r²SCAN with spin-orbit coupling gives orthorhombic MgTiTa2N4 (space group No. 51) a r2SCAN+SOC band gap of 0.00 eV.